Computed values

According to DFT-r2SCAN, orthorhombic Y2NiCu3 (Pmm2, no. 25) has an elastic stiffness constant C44 of 11.9 GPa, an elastic stiffness constant C55 of 24.1 GPa and an elastic stiffness constant C66 of 23.0 GPa.
At the DFT-r2SCAN level, orthorhombic Ba2F5 (Ibam, no. 72) shows an elastic stiffness constant C11 of 97.1 GPa, an elastic stiffness constant C12 of 40.4 GPa, an elastic stiffness constant C13 of 48.6 GPa, an elastic stiffness constant C22 of 82.8 GPa, an elastic stiffness constant C23 of 44.8 GPa and an elastic stiffness constant C33 of 115 GPa.
At the DFT-r2SCAN level, Pd12AuBi3 (P4/mmm) shows an elastic stiffness constant C11 of 198 GPa, an elastic stiffness constant C12 of 123 GPa, an elastic stiffness constant C13 of 123 GPa, an elastic stiffness constant C33 of 186 GPa, an elastic stiffness constant C44 of 56.6 GPa and an elastic stiffness constant C66 of 51.3 GPa.
At the DFT-r2SCAN level, monoclinic Ni5Cu2Ga2 (C2/m, no. 12) shows an elastic stiffness constant C44 of 96.4 GPa, an elastic stiffness constant C55 of 113 GPa, an elastic stiffness constant C66 of 92.4 GPa, an elastic stiffness constant C15 of -2.8 GPa, an elastic stiffness constant C25 of -9.8 GPa and an elastic stiffness constant C35 of -12.4 GPa.
According to DFT-r2SCAN, FeMo3S4 (P-1) has an elastic stiffness constant C45 of 0.8 GPa, an elastic stiffness constant C46 of 9.3 GPa and an elastic stiffness constant C56 of 16.5 GPa.
According to DFT-r2SCAN, tetragonal MgAg5Al2 (I4/mmm, no. 139) has an elastic stiffness constant C11 of 111 GPa, an elastic stiffness constant C12 of 100 GPa, an elastic stiffness constant C13 of 92.6 GPa, an elastic stiffness constant C33 of 119 GPa, an elastic stiffness constant C44 of 66.2 GPa and an elastic stiffness constant C66 of 74.3 GPa.
According to r2SCAN+rVV10, orthorhombic Sc3Bi2Sb (Immm, no. 71) has an elastic stiffness constant C11 of 116 GPa, an elastic stiffness constant C12 of 24.2 GPa, an elastic stiffness constant C13 of 63.0 GPa, an elastic stiffness constant C22 of 156 GPa, an elastic stiffness constant C23 of 24.0 GPa and an elastic stiffness constant C33 of 116 GPa.
According to DFT-r2SCAN, tetragonal Ti10PtSb5 (I422, no. 97) has an elastic stiffness constant C11 of 245 GPa, an elastic stiffness constant C12 of 104 GPa, an elastic stiffness constant C13 of 69.2 GPa, an elastic stiffness constant C33 of 234 GPa, an elastic stiffness constant C44 of 50.8 GPa and an elastic stiffness constant C66 of 86.9 GPa.
At the DFT-r2SCAN level, tetragonal YBiO4 (I41/a, no. 88) (remark: elastically unstable) shows an elastic stiffness constant C16 of 42.4 GPa.
According to DFT-r2SCAN, orthorhombic Mg4CoSn (Immm, no. 71) has an elastic stiffness constant C11 of 113 GPa, an elastic stiffness constant C12 of 20.5 GPa, an elastic stiffness constant C13 of 19.5 GPa, an elastic stiffness constant C22 of 71.3 GPa, an elastic stiffness constant C23 of 38.8 GPa and an elastic stiffness constant C33 of 116 GPa.
According to DFT-r2SCAN, NaBa3IrO6 (R-3c) has an elastic stiffness constant C11 of 160 GPa, an elastic stiffness constant C12 of 77.7 GPa, an elastic stiffness constant C13 of 54.4 GPa, an elastic stiffness constant C33 of 153 GPa, an elastic stiffness constant C44 of 43.1 GPa and an elastic stiffness constant C14 of -1.3 GPa.
At the r2SCAN+rVV10 level, orthorhombic Cs2NaAlSb2 (Ibam, no. 72) shows an elastic stiffness constant C11 of 37.9 GPa, an elastic stiffness constant C12 of 12.4 GPa, an elastic stiffness constant C13 of 4.7 GPa, an elastic stiffness constant C22 of 31.7 GPa, an elastic stiffness constant C23 of 12.2 GPa and an elastic stiffness constant C33 of 46.3 GPa.
At the r2SCAN+rVV10 level, triclinic C24H32Br2N4O6 (P-1, no. 2) shows an elastic stiffness constant C24 of 5.0 GPa, an elastic stiffness constant C25 of -2.2 GPa, an elastic stiffness constant C26 of -5.7 GPa, an elastic stiffness constant C34 of 1.1 GPa, an elastic stiffness constant C35 of 5.4 GPa and an elastic stiffness constant C36 of -1.5 GPa.
According to DFT-r2SCAN, monoclinic La5Al2Sn5 (C2/m, no. 12) has an elastic stiffness constant C11 of 120 GPa, an elastic stiffness constant C12 of 41.9 GPa, an elastic stiffness constant C13 of 28.8 GPa, an elastic stiffness constant C22 of 108 GPa, an elastic stiffness constant C23 of 40.5 GPa and an elastic stiffness constant C33 of 74.5 GPa.
At the r2SCAN+U level, orthorhombic manganese(II) selenate (Pnma, no. 62) shows an elastic stiffness constant C44 of 33.2 GPa, an elastic stiffness constant C55 of 28.8 GPa and an elastic stiffness constant C66 of 37.5 GPa.
At the DFT-r2SCAN level, Y6CSe3S2 (C2/m) shows an elastic stiffness constant C46 of 22.5 GPa.
At the DFT-r2SCAN level, Y4Ag3Sn (I4/mmm) shows an elastic stiffness constant C11 of 115 GPa, an elastic stiffness constant C12 of 43.7 GPa, an elastic stiffness constant C13 of 55.1 GPa, an elastic stiffness constant C33 of 102 GPa, an elastic stiffness constant C44 of 34.5 GPa and an elastic stiffness constant C66 of 21.9 GPa.
At the r2SCAN+rVV10 level, Rb2ZrTe3 (P21/c) shows an elastic stiffness constant C44 of 2.9 GPa, an elastic stiffness constant C55 of 10.4 GPa, an elastic stiffness constant C66 of 14.1 GPa, an elastic stiffness constant C15 of 1.7 GPa, an elastic stiffness constant C25 of -5.3 GPa and an elastic stiffness constant C35 of -8.2 GPa.
According to DFT-r2SCAN, cubic ScMgIrSn (F-43m, no. 216) has an elastic stiffness constant C11 of 143 GPa, an elastic stiffness constant C12 of 121 GPa and an elastic stiffness constant C44 of 92.4 GPa.
According to DFT-r2SCAN, orthorhombic Ba4AuN (Cmcm, no. 63) has an elastic stiffness constant C44 of 8.5 GPa, an elastic stiffness constant C55 of 8.8 GPa and an elastic stiffness constant C66 of 4.9 GPa.
At the DFT-r2SCAN level, MgZn3S4 (Pm) shows an elastic stiffness constant C44 of 28.5 GPa, an elastic stiffness constant C55 of 25.7 GPa, an elastic stiffness constant C66 of 25.3 GPa, an elastic stiffness constant C15 of 0.0 GPa, an elastic stiffness constant C25 of 0.3 GPa and an elastic stiffness constant C35 of -0.3 GPa.
According to DFT-r2SCAN, hexagonal CaLaGa (P63/mmc, no. 194) has an elastic stiffness constant C11 of 82.4 GPa, an elastic stiffness constant C12 of 38.4 GPa, an elastic stiffness constant C13 of 13.7 GPa, an elastic stiffness constant C33 of 86.7 GPa and an elastic stiffness constant C44 of 32.0 GPa.
At the r2SCAN+U level, monoclinic Ba2V3O8(OH) (P21/m, no. 11) shows an elastic stiffness constant C44 of 38.1 GPa, an elastic stiffness constant C55 of 37.6 GPa, an elastic stiffness constant C66 of 45.9 GPa, an elastic stiffness constant C15 of -11.8 GPa, an elastic stiffness constant C25 of -1.3 GPa and an elastic stiffness constant C35 of -4.3 GPa.
At the DFT-r2SCAN level, tetragonal Pd6SnSb (P4/mmm, no. 123) shows an elastic stiffness constant C11 of 235 GPa, an elastic stiffness constant C12 of 118 GPa, an elastic stiffness constant C13 of 134 GPa, an elastic stiffness constant C33 of 215 GPa, an elastic stiffness constant C44 of 62.2 GPa and an elastic stiffness constant C66 of 45.8 GPa.